Calculated properties

At the transition-state theory on HSE06//r²SCAN+rVV10 with r²SCAN+rVV10's prefactor level, an individual Ag atom on an uncovered GaN(10-10) substrate (remark: the same calculation in r2SCAN+rVV10 missed its lab check on barriers) shows a single-path hopping rate in the most favourable direction at 25 °C of 300000 s⁻¹, a single-path hopping rate in the most favourable direction at 100 °C of 7.3e+06 s⁻¹, a single-path hopping rate in the most favourable direction at 250 °C of 2.8e+08 s⁻¹ and a single-path hopping rate in the most favourable direction at 400 °C of 2.1e+09 s⁻¹.
At the ωB97X-D3(BJ) level, gaseous HfCp2Me⁺ (singlet, cation of: bis(cyclopentadienyl)(methyl)hafnium) shows a zero-point energy EZP of 5.586 eV.
At the LDA level, o-Hf0.5Zr0.5O2 (Pca2₁, polar) ((111) film with εxx = εyy = 0% in the film plane, one Hf16Zr16O64 SQS supercell, homogeneous reversal, former spacer layers carrying the polarization afterwards and former polar layers acting as spacers) (remark: not checked against measurements) shows a Ps along c (ΔP/2) of 56.6 μC/cm².
At the DD-r²SCAN level, the C_i defect in monoclinic hafnia in P21/c (net spin moment: 0 μB for charge 0, 1 μB for charge -1, metastable defect configuration for charge 0) (remark: one charge is never the lowest (negative U)) shows an acceptor ionization energy (0/-) of 4.13 eV and a (0/-) thermodynamic transition level below the conduction band edge of 2.45 eV.
According to RPBE on rescaled PBEsol geometries, an unsupported nanowire of diameter 0.46 nm with its axis along [110], made of platinum (Pt) in Fm-3m (3-atom repeat unit, axial transport at 300 K) (remark: not checked against measurements; functionals differ widely on its moments; its moments gain little, and may vanish with more k-points) has a ballistic electrical conductance for a chemical potential shift of -0.2 eV of 4.59 G₀, a ballistic electrical conductance for a chemical potential shift of -0.1 eV of 5.50 G₀, a ballistic electrical conductance for a chemical potential shift of +0.1 eV of 5.11 G₀ and a ballistic electrical conductance for a chemical potential shift of +0.2 eV of 4.32 G₀.
At the LAK on r²SCAN geometries level, an O atom (bonded to 2 In and 1 Ga; 2.91 Å from the defect) at an O vacancy (charge 0; the missing O was bonded to 1 In, 1 Ga and 2 Zn; nearest metals Ga at 1.5 Å, Zn at 1.5 Å, In at 2.2 Å, Zn at 2.5 Å and Zn at 3.6 Å) in a-InGaZnO4 (cooling rate 3 K/ps) (remark: such values missed their lab check; a learned potential made the glass) shows a ¹⁷O quadrupole coupling C_Q (eQV_zz/h) of 2.84 MHz.
At the r2SCAN level, a free-standing (100) slab, 1.1 nm thick, of molybdenum (Mo) in Im-3m (7 atomic planes, ordered array of 10.1 F adatoms per nm² on the upper surface) (remark: this method missed its lab check on elements' work functions) shows an electron work function W, mean of the top and bottom sides of 4.66 eV.
At the r2SCAN level, an interstitial O2 molecule in amorphous In-Ga oxide (In:Ga = 1:1) (at a site beside a void where it rests at charge 0 as a triplet O2 molecule, with O bonded to no metal, and O bonded to In at 2.44 Å, Fermi level at the conduction band minimum, against O2 gas) (remark: a learned potential made the glass; not checked against measurements, and a related check on crystals missed; without dispersion; one site in one model) shows an E_form, charge state 0 of 0.80 eV, an E_form, charge state -1 of -0.01 eV and an E_form, charge state -2 of -0.44 eV.
According to rev-vdW-DF2//r²SCAN+rVV10, the reaction Al(hfac)3* → Al vacancy + Al(hfac)3(g) at a top Al atom (originally bonded to 4 F and 2 O) on non-crystalline AlOF (reconstructed surface, 1.39 nm² cell) (remark: not checked against measurements; a state may be metastable; crowded by its periodic images; one site of one small amorphous model) has a desorption energy (E_des) of the etch product of 1.85 eV.
According to LDA, tetragonal HfO2 (P42/nmc) whose O sites are 1.56% vacant, uncompensated (Hf32O63 cell, energetically most favorable orientation of this phase when held to the polar phase's (001) plane at 0% equibiaxial strain) (remark: the same calculation in r2SCAN+rVV10 missed its lab check; functionals disagree widely) has a one third of the trace of the static dielectric tensor at fixed strain of 68.8, a clamped out-of-plane static dielectric constant with the c axis lying in the film plane of 95.8, a lowest eigenvalue of the clamped static dielectric tensor of 17.8, a median principal value of the static relative permittivity tensor, constant strain of 89.5 and a maximum principal value of the clamped static dielectric tensor (constant strain) of 99.0.
At the LC-ωPBE-D3(BJ)/SMD//B3LYP-D4 level, aqueous Si-O scission with HF2⁻ as the etching species (Si(OH)2F-OSi(OH)3 cluster for SiO2) (associative attack at 1 molar etchant, with 3 more water molecules included explicitly) (remark: this method missed its lab check) shows an overall free-energy barrier ΔG‡ (25 °C, largest climb from the reactants or any earlier minimum) of 45.6 kJ/mol and a log10 of the reaction rate per bond in 1/s from the Eyring equation at 25 °C with 1 M etchant of 4.8.
At the ωB97M-V//ωB97X-D3(BJ) level, ReO2(NH2)⁻(g) → ReO(NH2)(g) + O⁻(g) (remark: not checked against measurements) shows an E_diss at 0 K of 7.20 eV.
According to PBEsol, an isolated Ag adatom on Cu(100) under 1.5% biaxial tensile strain (remark: the same calculation in r2SCAN+rVV10 missed its lab check on metal adatoms) has an adatom adsorption energy E_ads (gas-phase atom as zero, negative if bound) of -2.795 eV.
At the transition-state theory on r²SCAN+rVV10 level, the reaction AlH3(NMe3) → AlH2(NMe3)* + H* (AlH3(NMe3) = trihydrido(trimethylamine)aluminium) at a full inhibitor layer of aniline (bound by aniline → C6H6N* + ½ H2; 1.9 per nm²) on bare Ru(0001) (1.57 nm² cell, gas at 10 Pa) (remark: not checked against measurements; assumes that the H is carried off; no path to this product was searched; with estimated vibrations) shows a log10 of net reaction events per site per second at 150 °C, disregarding competing reactions of 4.4, a log10 of net reaction events per site per second at 250 °C, disregarding competing reactions of 4.4 and a log10 of net reaction events per site per second at 350 °C, disregarding competing reactions of 4.3.
According to PBE0-D3(BJ) on r²SCAN+rVV10 geometries, the reaction Si-O + HCl → Si-Cl + H-O of one molecule with one Si-O bond in non-crystalline Si2N2O (one bond chosen as representative, 1.64 Å long, coordination 1 O + 3 N at the attacked Si and 2 Si at the leaving O, angle at that O 126°) (remark: not checked against measurements; a learned potential made the glass) has a pre-reactive complex energy relative to the separated reactants (free molecule and empty glass) of -0.08 eV.
According to r²SCAN+rVV10, the band of the symmetric N-H stretch of weakly hydrogen-bonded NH2 bonded to Hf and Si (one mode per cell) at the reacting site after the step N-HfCl3* + NH3 → N-HfCl2(NH2)* + HCl (earlier: HfCl4 binds at N-H and loses Cl as HCl) on β-Si3N4(0001) surface terminated with 6.0 NH2 and 6.0 NH per nm² (cell covering 1.5 square nanometres) (remark: the product may have lower forms) has a mean length of the bonds involved in the stretch of 1.012 Å, a bond-projected interatomic force constant in Cartesian coordinates of 41.3 eV/Å² and a hydrogen-to-nitrogen distance in the hydrogen bond of 2.37 Å.
According to RPBE//r²SCAN+rVV10, the reaction C2H4(g) → C2H4* (addition to dangling bonds; one C atom bonds to each site) at an atom of a step's edge and a top atom bonded to it (bare C and bare Si) on 4H-SiC(0001) with bilayer-height steps and H termination away from the reaction site (cell cross-section 2.62 nm² parallel to the surface) (remark: not checked against measurements) has a binding energy before reaction (negative if bound) of 0.01 eV and an E(product) − E(separated reactants) of -1.66 eV.
According to r²SCAN+rVV10, an O vacancy near the interface of amorphous HfO2 on amorphous InGa3Zn2O8 (5.5 Å into the amorphous HfO2 from interface 2, total charge 0, reaction: the O vacancy + H2 → 2 H on its cations) (remark: one path at one site in one model; the H2 is bound to the site; may include a change elsewhere in the stack; more than one step, with one saddle converged; a lower spin state wasn't relaxed; not checked against measurements) has an activation energy of the reverse reaction of 2.29 eV.
At the CCSD(T)//ωB97X-D3(BJ) level, the gas-phase electron-impact dissociative ionization Re(OH)3 + e⁻ → OH⁺ + Re(OH)2 + 2e⁻ (remark: not checked against measurements; includes a large, rough spin-orbit shift; a ground state's spin is unsure) shows a 0 K thermochemical threshold energy of 16.96 eV.
According to r²SCAN ΔSCF on r²SCAN+rVV10 geometries, a Si atom (in H2ISi; bonded to 2 H and I, and to Ta of the surface) of reacted SiH2I2 (split into H2ISi (on Ta) and I (on Ta)) on distorted, bare (100) slab of cubic TaN (coverage 0.65 × 10¹⁴ cm⁻²) (remark: not checked against measurements; the thin slab distorts; the surface is metastable, as it has a lower form; the slab is probably too thin, so it may be 0.4 eV off; other products may be lower) has an EB(Si 2p3/2) + Φ(adsorbate-free surface) − EB(Si 2p3/2, Si bonded to 2 H and 2 I in SiH2I2 gas) of -4.61 eV, an initial-state contribution to the Si 2p3/2 core-level shift relative to Si bonded to 2 H and 2 I in gas-phase SiH2I2, after adding the work function of the adsorbate-free surface of -2.25 eV and a final-state (screening) part of the Si 2p3/2 shift (relative to Si bonded to 2 H and 2 I in gaseous SiH2I2, after adding the adsorbate-free surface's work function) of -2.36 eV.
According to r²SCAN on HSE06 geometries, the F_i-F_i complex in α-quartz silicon dioxide (charge -1, spin 1/2, about C1 symmetry, nucleus: Si with 4 O at 1.60 to 1.66 Å, 1.66 Å from the atom with the most spin) (remark: this charge is never the stable one; HSE06, which gave the structure, may spread the hole too far; the isotropic part lacks core polarization) has a ²⁹Si isotropic hyperfine coupling constant of 20.5 MHz and an anisotropic ²⁹Si hyperfine constant b (A∥ = a + 2b) of -1.03 MHz.
At the ωB97M-V/SMD//B3LYP-D4 level, acid hydrolysis of the Si–N bond in the silicon nitride cluster model Si(NH2)2(OH)-NH2 by H3O⁺ in aqueous solution (associative attack at 1 molar etchant, with 3 more water molecules included explicitly) (remark: this method missed its lab check; a structure keeps a stray imaginary mode) shows a first-intermediate (adduct) electronic energy relative to the free reactants of -101.0 kJ/mol.
At the r2SCAN level, slip by 1/6[11-2] on the (111) plane in beryllium selenide (BeSe) in F-43m (glide set) shows a magnitude of the slip vector of 2.108 Å.
According to ωB97M-V/SMD//B3LYP-D4 with no outer waters and a literature proton hydration energy, the aqueous equilibrium C3H7NO2 ⇌ C3H6NO2⁻ + H⁺ (ligand, in any protonation state: L-alaninate) (remark: this method missed its lab check; the method's mean absolute error on like measurements is 3.0 log units) has a −log Ka at 25 °C of 9.4 and a standard Gibbs free energy of reaction at 25 °C of 53.6 kJ/mol.
At the transition-state theory on optB88-vdW//r²SCAN+rVV10 level, the reaction [C4H7O2]* + Mo(CO)6 → [C4H7O2]Mo(CO)5* + CO at a full inhibitor layer of butanoic acid (bound by nPrCOOH + OH* → C4H7O2* + H2O; 4.5 per nm²) on a-Al2O3 with an OH site density of 7.2 sites/nm² (A = 1.11 nm², P = 10 Pa) (remark: not checked against measurements; one patch of a glass that a learned potential made; the slab has a lower form; with estimated vibrations) shows an Arrhenius activation energy Ea with the adsorbed state as initial state, T = 250 °C of 1.58 eV, a log10 of the forward rate constant from the adsorbed state (s⁻¹) at 250 °C of -3.0, a log10(k_−1/s⁻¹) for the reverse step at 250 °C of 10.3 and a log10 of the probability of reaction per gas-surface collision at 250 °C of -14.3.
According to r2SCAN, ZnO (P63mc) at a doping level of 1.2×10²¹ cm⁻³ (2.78% substitution of Zn by In) (neutral dopants in a periodic supercell, undoped r2SCAN lattice parameters, without SOC) (remark: the same calculation in HSE06 missed its lab check) has a calculated host band gap change from the same number of free electrons alone (jellium countercharge, no dopant atoms) of -0.025 eV, an optical band gap widening (undoped host, same electron concentration, jellium background) of 1.335 eV, an optical effective mass of the undoped host with the same number of electrons added in a jellium background of 0.469 m_0 and an unscreened plasma frequency of the undoped host with the same number of electrons in a jellium background of 1.86 eV.
According to PBEsol ΔSCF on HSE06 geometries, an O atom (bonded to 3 Al at 1.85 to 1.90 Å; 2.4 Å from the defect's centre; 1.3 Å into the amorphous Al2O3 from the interface at the N face (000-1) of Al0.25Ga0.75N) at an O vacancy (charge +1; spin moment 1 μB; 3.2 Å into the amorphous Al2O3 from the interface at the N face (000-1) of Al0.25Ga0.75N) in a stack of Al2O3-covered Al0.25Ga0.75N(0001) (remark: atoms' shifts narrowly missed their lab check; one small model of the interface; the glass has partly ordered) has an initial-state part of ΔEB(O 1s) w.r.t. the mean EB of interior sites in amorphous Al2O3 with the defect absent of 1.18 eV and a final-state relaxation component of the oxygen 1s photoemission shift from the average line inside the amorphous Al2O3 before the defect is introduced of -0.41 eV.
According to r²SCAN+rVV10, layered hexagonal (held flat) GaN with Zr on 18.8% of the cation sites and compensating vacancies on 6.25% of the cation sites (stress-free, one quasi-random Ga36Zr9N48 cell) has a mean atomic charge of Ga from Bader analysis of 1.68 e, a mean atomic charge of Zr from Bader analysis of 2.33 e and a mean atomic charge of N from Bader analysis of -1.70 e.
According to r²SCAN-D4//ωB97X-D3(BJ), gaseous Mo(iPrCp)H⁻ (sextet, anion of: hydrido(isopropylcyclopentadienyl)molybdenum) (remark: a ground state's spin is unsure) has a doublet–sextet electronic energy gap, E(doublet) − E(sextet) of 0.39 eV and an electronic energy of the quartet relative to the sextet of 0.40 eV.
According to optB88-vdW//PBE0-D3(BJ), the gas-phase reaction Al(CH3CH(CH2)CH3)2Cl → Al(CH3CH(CH2)CH3)(CH3)Cl + CH3CHCH2 (remark: the same calculation in ωB97M-V missed its lab check on main-group barriers) has an Eyring activation enthalpy at 298 K (single step) of 128.3 kJ/mol.
According to optB88-vdW//rev-vdW-DF2, CH3NCH2 adsorbed on Ru/Si-terminated CsCl-type RuSi(110) (remark: the same calculation in rev-vdW-DF2 missed its lab check) has an adsorbate binding energy (negative = attractive) of -1.24 eV and a formation energy relative to CH4(g), NH3(g) and H2(g) of 1.81 eV.
At the LAK on r²SCAN geometries level, an O atom (bonded to 1 In and 2 Zn; to 2 In and 2 Zn without the defect; 2.02 Å from the defect) at interstitial H (charge -1; as a hydroxyl; nearest metals Zn at 2.4 Å, Ga at 2.5 Å, Zn at 3.0 Å, In at 3.2 Å and Ga at 3.3 Å) in In-Ga-Zn oxide (amorphous, 4:2:3 metal atomic ratio) (remark: such values missed their lab check; a learned potential made the glass; it may ionize in a larger cell; metals trap two of the electrons, and in HSE06 such forms are almost never as stable as charge +1; includes a lasting rearrangement of the glass; the sign means little, as η is near 1) shows a ¹⁷O quadrupole coupling C_Q (eQV_zz/h) of 2.80 MHz.